First-principles data

We ran DFT (PBEsol) on ordered Al<sub>0.5</sub>In<sub>0.25</sub>Ga<sub>0.25</sub>Te in I222, no. 23 (remark: doubtful: the cell and its end members may not have kept one structure) and found that its ΔE<sub>mix</sub> vs. I-42m In<sub>3</sub>GaTe<sub>4</sub> and I-42m Al<sub>3</sub>GaTe<sub>4</sub> is -42.34 meV per atom.